DFT results

- wurtzite OZn, Mn dopant on a Zn site (Mn(Zn)), charge +1, spin 2, about Cs symmetry, nucleus: Zn with 4 O at 1.96 to 2.02 Å, 3.27 Å from the atom with the most spin, mean of 2 alike: HSE06 quadrupole coupling eQVzz/h of ⁶⁷Zn 7.89 MHz, field-gradient asymmetry η 0.50, net spin on the atom (in its Voronoi cell) 0.003 electrons, net s spin on the atom (in its PAW sphere) 0.001 electrons, net p spin on the atom (in its PAW sphere) 0.001 electrons
- InGaZnO4 (indium gallium zinc oxide) in P2/m, vacancy on the In sublattice paired with an Al dopant on a Zn site (V(In)–Al(Zn)), Ga and Zn ordered in rows, charge -1, spin 1/2, on the In site with 6 O at a mean 2.19 Å, about Cs symmetry, nucleus: Zn with 5 O at 1.96 to 2.22 Å, 2.02 Å from the atom with the most spin: r2SCAN on HSE06 geometries quadrupole coupling eQVzz/h of ⁶⁷Zn -11.0 MHz, net spin on the atom (in its Voronoi cell) 0.022 electrons